Simulation summary

r2SCAN, for its lowest face run on YIr2Si2 [P4/nmm] finished: specific surface energy = 1.75 J/m^2, work function = 4.33 eV
r2SCAN, for its lowest face run on ScZr2In [I4/mmm] finished: specific surface energy = 1.44 J/m^2, work function = 3.96 eV